{"compound": "amorphous In-Ga-Zn-O (In:Ga:Zn = 4:2:3)", "system": "O atom (bonded to 3 In and 1 Zn; 3.70 Å from the defect) at an O vacancy holding one H (charge -1; as H on metal; the missing O was bonded to 1 In, 1 Ga and 1 Zn; nearest metals Zn at 1.8 Å, In at 1.8 Å, In at 2.8 Å, In at 2.9 Å and Ga at 3.1 Å)", "method": "r²SCAN", "remark": "such values missed their lab check; a learned potential made the glass; metals trap two of the electrons, and in HSE06 such forms are almost never as stable as charge +1", "NQCC C_Q for ¹⁷O [MHz]": 2.14, "quadrupole asymmetry parameter η": 0.69}